Calculated properties

MACE-MPA-0 (machine-learned potential) gives YCuSb2 (space group P4/nmm) a V/N of 23.0 Å^3/atom. HSE12s gives monoclinic NbMo₃WAl (space group No. 8) a computed VBM–CBM gap of 0.00 eV. PET-OMat-S (machine-learned potential) predicts that Sc4CS3 (space group I4/mmm) has a V/N of 16.7 Å^3/atom. LDA (VWN) gives YZr2Ni9 (space group P4/mmm) (remark: doubtful) a DOS within ~0.4 eV of EF of 0.428 states/eV per atom. r2SCAN gives the (112̄0) surface plane of trigonal Ti₃TaAl₂C₂ (space group No. 156) (t_film = 6.1 Å) a mean distance to the closest neighbouring atom of 2.212 Å, a geometric slab thickness excluding atomic radii of 4.640 Å and a minimum interatomic distance of 1.983 Å. HSE12s gives the (001) surface plane of monoclinic In₄Bi (space group No. 12) (t_film = 11.0 Å) (remark: doubtful: it includes the strain energy of another functional's geometry) a surface energy γ of 0.39 J/m2. r2SCAN gives a 2D sheet of rhombohedral In₂ZrI₆ (space group No. 148) (layer count 2) an EA of 4.16 eV. PBEsol predicts that orthorhombic Ir₄PtCu (space group No. 38) has a DOS within ~0.4 eV of EF of 1.224 states/eV per atom. HSE06 gives the (001) surface of KTlCl4 (space group I41/a) (15.1 Å film) an EA of 4.68 eV. Experiment gives AgGaO2 (Pna21) a band gap of 2.1 eV (β). r²SCAN+rVV10 gives AgGaO2 (space group Pna21) a computed widest DOS gap near the Fermi level EF of 0.668 eV and a computed E_LUMO − E_HOMO of 0.668 eV. HSE06 predicts that a slab cut parallel to the (100) plane of CePd₂Si₂ (approximately 8 Å thick, with La on the outermost Ce sites) has a DOS within ~0.2 eV of EF of 0.474 states/eV per atom, a spin polarization P close to the Fermi level of 2.25 % and a max. atomic spin moment ms of 0.969 μB. PBEsol predicts that the (101) surface plane of tetragonal YbPb (space group No. 123) (t_film = 11.0 Å) has a surface energy γ of 0.68 J/m2. r2SCAN predicts that a neutral Al vacancy (12-fold site) in cubic Ti₆Ni₇Al₁₆ (space group No. 225) (29-atom host supercell) has a DOS within ~0.4 eV of EF of 0.426 states/eV per atom. r²SCAN+rVV10 gives orthorhombic SrMg₂O₃ (space group No. 71) a computed VBM–CBM gap of 4.03 eV. PBEsol predicts that W on the Ni site in Ni₂SiO₄ spinel (x_W = 25%) (remark: doubtful: the moment doesn't fit the electron count, so bands are partly filled on this k-mesh) has a total magnetization of the cell of 4.404 μB and a max. atomic spin moment ms of 1.111 μB. PBEsol+SOC predicts that rhombohedral CdMnBr₄ (space group No. 166) has a max. atomic spin moment ms of 4.423 μB and a largest absolute orbital contribution to an atom's magnetic moment of 0.010 μB.